Computed values

Q: What does ωB97M-V//PBE0-D3(BJ) give for the gas-phase reaction V(NHtBu)4 → V(NHtBu)3 + NHtBu (remark: not checked against measurements)?
A: The BDE_298 is 294.8 kJ/mol, the ΔG_rxn at 298 K and 1 bar is 230 kJ/mol, the ΔG_rxn at 500 K and 1 bar is 185 kJ/mol and the ΔG_rxn at 700 K and 1 bar is 140 kJ/mol.

Task: estimate the PBE0-D3(BJ) result for the gas-phase reaction Sr(EtCp)2 → Sr(EtCp) + EtCp (remark: not checked against measurements).
Answer: BDE_298 356.4 kJ/mol and reaction entropy ΔS_r (298 K, 1 bar) 189 J/(mol K)